DFT results

Crystal, Space group, Theory, Result
K2Cr2HAsO10, P3221, DFT-r2SCAN, ΔE_f -1.75 eV/atom
KZrF5·H2O, P21/c, DFT-r2SCAN, ΔE_hull 1 meV per atom; cohesive energy 4.85 eV/atom; calculated density 3.23 g/cm³
ThFe2Ge2, I4/mmm, DFT-r2SCAN, largest sphere-integrated spin magnetic moment 2.61 Bohr magnetons
Ti4FePd3, P4/mmm, DFT-r2SCAN, bulk modulus 153 GPa
Y2RhPt3In2, P3m1, DFT-r2SCAN, Drude plasma frequency 4.05 eV; r.m.s. Fermi speed 5.57 ×10⁵ m/s; ρλ 17.9 ×10⁻¹⁶ Ω m²; minimum unscreened plasma frequency 3.53 eV; highest plasma frequency ω_p in any direction 4.29 eV; best-axis ρλ 16.4 ×10⁻¹⁶ Ω m²
Ag2Pd3Se6, C2/m, DFT-r2SCAN, interband ε_2 at 3 eV 5.6; interband ε_2 at 5 eV 4.7
K2Mg2Se2S, C2/m, r2SCAN+rVV10, ΔE_hull 20 meV per atom; cohesive energy 3.50 eV/atom; calculated density 2.73 g/cm³
HfCoRhIn, F-43m, DFT-r2SCAN, shortest Co–In distance 2.75 Å; shortest Hf–Co distance 2.75 Å; shortest Hf–Rh distance 2.75 Å
MnPd3Sb, P4/mmm, DFT-r2SCAN, magnetic moment 0.85 μ_B/atom
Sc4Zn2Ga5, P2/m, DFT-r2SCAN, smallest zinc–zinc separation d_min 2.46 Å; shortest Zn–Ga distance 2.58 Å; smallest gallium–gallium separation d_min 2.68 Å; shortest Sc–Zn distance 2.84 Å
CmCrPo2O, C2/m, DFT-r2SCAN, energy of formation including the spin-orbit interaction -1.400 eV/atom; Fermi-level density of states g(E_F) in the presence of SOC 0.31 per eV per atom
Al, I4/mmm, DFT-r2SCAN, average QTAIM atomic volume of Al 16.4 Å3